Computed values

1. tetragonal Li2PbGeS4 (No. 121): DFT-r2SCAN (remark: signs depend on the cell's orientation) second-order NLO tensor element d14 -17.7 pm/V
2. CoSO4 (Cmcm): r2SCAN+U and HSE06 static dielectric constant ε_0 7.3